crystal  symmetry  case  method  remark  result
MgAl2GeN4  Pm, no. 6  S-on-N substitution (next to 1 Al, 1 Ge and 2 Mg), 1 in every 16 substituted  DFT (LDA)  doubtful: it includes the strain energy of another functional's geometry  ΔE_sub 3.18 eV
Al3N2As  P3m1, no. 156  neutral As vacancy (site 2 of 2), simulation box of 48 atoms  MS-B86bl  -  DOS near EF (about ±0.4 eV) 0.097 states/eV per atom
Sc12TiIn3  P4/mmm, no. 123  Al-on-In substitution (site 1 of 2), 1 in every 6 substituted  vdW-DF3-opt2  doubtful: it includes the strain energy of another functional's geometry  ΔE_sub 0.09 eV
TiV2  I4/mmm  (110) surface, 8.6 Å film  PET-MAD-S 1.6 (machine-learned potential)  -  surface energy 2.35 J/m^2
2H-ScCuO2  -  Ir-on-Cu substitution, 1 in every 8 substituted  DD-r2SCANH  doubtful: differences from other cells or methods may come from unequal k-meshes, smearings or other settings  largest on-site spin moment 1.206 μB
K2NaInBr4  P2/m  neutral Na vacancy, 32-atom cell  PBE0-1/3  doubtful: the run may have ended in a false, metastable or unconverged electronic or spin state  calculated largest spacing between adjacent energy levels near the Fermi level 3.691 eV; calculated energy gap between occupied and unoccupied states 0.000 eV
Mg5Cd3S8  P-4  neutral Cd-on-Mg antisite (site 4 of 4), 32-atom cell  DFT-HSE06  -  average outward movement of the atoms coordinating the defect site 0.085 Å; displacement d_max of the most displaced host atom 0.086 Å
HfWO5  Pm, no. 6  neutral W vacancy (site 2 of 2), 28-atom supercell, referenced to the pure elements  DFT-r2SCAN  -  formation energy 16.00 eV